1. hexagonal GaB$_3$N$_2$P$_2$ (space group #187): rev-vdW-DF2 orientationally averaged effective hole mass (harmonic average) 0.207 mₑ
2. GeSi3O8 (space group P3m1): r2SCAN (remark: doubtful) orientationally averaged effective hole mass (harmonic average) 1.768 mₑ
3. tetragonal Sr$_2$PbTi$_3$O$_9$ (space group #123), P = 4 GPa: PBE (remark: doubtful) orientationally averaged effective hole mass (harmonic average) 1.458 mₑ
4. monoclinic ZrWO$_5$ (space group #6), biaxially strained by +2% in the (001) plane, cell otherwise fixed: PBEsol orientationally averaged effective hole mass (harmonic average) 2.095 mₑ, E(ε) − E(0) 11.63 meV/atom, average in-plane stress (tensile positive) 6.941 GPa
5. hexagonal ordered AlSe$_{0.5}$S$_{0.5}$ (space group #187): LDA orientationally averaged effective hole mass (harmonic average) 0.478 mₑ
6. cubic Mg$_4$PbSiO$_8$ (space group #216), under biaxial strain of +3% in the (111) plane: PBE (remark: doubtful) orientationally averaged effective hole mass (harmonic average) 2.403 mₑ
7. monoclinic ZnV$_2$O$_6$ (space group #5), uniaxial strain ε = +1% along [001]: PBE (remark: doubtful) orientationally averaged effective hole mass (harmonic average) 2.969 mₑ
8. SnGeN2 (space group P21/c): PBEsol orientationally averaged effective hole mass (harmonic average) 0.673 mₑ